Simulation summary

LAK with a full core hole on r²SCAN geometries gives an O atom (neighbours Zn at 1.95 Å (which has 5 O), Zn at 1.98 Å (4 O), Zn at 1.99 Å (4 O), Zn at 2.02 Å (4 O)) in amorphous gallium zinc oxide with an atomic Ga:Zn ratio of 1:5 (melt-quench model no. 3, without defects, 1 eV smearing, energy calibration from the experimental ZnO peak position) (remark: such values missed their lab check; a learned potential made the glass) a location of the 5th of 5 maxima in the O K-edge absorption cross-section of 546.8 eV.

r²SCAN with a full core hole gives an O atom (neighbours Zn at 1.92 Å (which has 4 O), In at 2.05 Å (5 O), In at 2.12 Å (5 O); 2.5 Å from the defect) at an O vacancy (charge +2; the missing O was bonded to 3 In and 1 Zn; nearest metals In at 2.3 Å, In at 2.5 Å, In at 2.6 Å, In at 2.8 Å and Zn at 2.9 Å) in amorphous indium zinc oxide with an atomic In:Zn ratio of 2:1 (1 eV line broadening, absolute energy scale set by the measured peak of ZnO) (remark: such values missed their lab check; a learned potential made the glass; includes a lasting rearrangement of the glass) a location of the 5th of 5 maxima in the O K-edge absorption cross-section of 545.7 eV.

r²SCAN with half a core hole predicts that an O atom (neighbours In at 2.01 Å (which has 5 O), In at 2.08 Å (5 O), In at 2.09 Å (5 O); 2.44 Å from the defect) at an O vacancy (charge +2; the missing O was bonded to 3 In; nearest metals In at 2.1 Å, In at 2.2 Å, In at 2.4 Å, In at 2.8 Å and In at 3.3 Å) in a-In2O3 (1 eV line broadening, absolute energy scale set by the measured peak of ZnO) (remark: such values missed their lab check; a learned potential made the glass) has a location of the 5th of 5 maxima in the O K-edge absorption cross-section of 545.3 eV.

LAK with a full core hole on r²SCAN geometries predicts that an O atom (neighbours Ga at 1.91 Å (which has 5 O), Ga at 2.02 Å (4 O), In at 2.32 Å (6 O), In at 2.35 Å (6 O); 1.75 Å from the defect) at an O vacancy (charge +2; the missing O was bonded to 3 Ga; nearest metals Ga at 1.6 Å, Ga at 2.3 Å, Ga at 3.0 Å, Ga at 3.2 Å and Ga at 3.3 Å) in In-Ga-Zn oxide (amorphous, 1:4:1 metal atomic ratio) (1 eV line broadening, absolute energy scale set by the measured peak of ZnO) (remark: such values missed their lab check; a learned potential made the glass; includes a lasting rearrangement of the glass) has a location of the 5th of 5 maxima in the O K-edge absorption cross-section of 545.5 eV.

r²SCAN with a full core hole gives an O atom (neighbours Ga at 1.95 Å (which has 6 O), In at 2.00 Å (4 O), In at 2.08 Å (5 O)) in amorphous indium gallium oxide with an atomic In:Ga ratio of 3:1 (melt-quench model no. 5, without defects, 1 eV smearing, energy calibration from the experimental ZnO peak position) (remark: such values missed their lab check; a learned potential made the glass) a location of the 5th of 5 maxima in the O K-edge absorption cross-section of 544.3 eV.

LAK with a full core hole on r²SCAN geometries gives an O atom (neighbours Zn at 1.82 Å (which has 3 O), In at 2.10 Å (5 O), In at 2.23 Å (5 O); 3.91 Å from the defect) at an O vacancy (charge 0; the missing O was bonded to 3 In and 1 Ga; nearest metals In at 2.0 Å, Ga at 2.0 Å, In at 2.2 Å, In at 2.5 Å and Zn at 3.5 Å) in amorphous InGaZnO4 of low density (4.75 g/cm³) (1 eV broadening, energy scale calibrated to ZnO's measured peak) (remark: such values missed their lab check; a learned potential made the glass) a location of the 5th of 5 maxima in the O K-edge absorption cross-section of 546.8 eV.

r²SCAN with half a core hole gives an O atom (neighbours Zn at 1.95 Å (which has 4 O), Zn at 1.96 Å (4 O), Ga at 1.98 Å (5 O), Zn at 2.09 Å (5 O)) in amorphous In-Ga-Zn oxide (In:Ga:Zn = 2:1:3) (defect-free, quenched sample 7, 1 eV broadening, energy scale calibrated to ZnO's measured peak) (remark: such values missed their lab check; a learned potential made the glass) a location of the 5th of 6 maxima in the O K-edge absorption cross-section of 541.5 eV and a location of the 6th of 6 maxima in the O K-edge absorption cross-section of 543.3 eV.

r²SCAN with a full core hole predicts that an O atom (neighbours In at 2.09 Å (which has 5 O), In at 2.09 Å (5 O), Ga at 2.09 Å (6 O)) in In-Ga-Zn oxide (amorphous, 2:3:1 metal atomic ratio) (melt-quench model no. 4, without defects, 1 eV smearing, energy calibration from the experimental ZnO peak position) (remark: such values missed their lab check; a learned potential made the glass) has a location of the 5th of 5 maxima in the O K-edge absorption cross-section of 545.5 eV.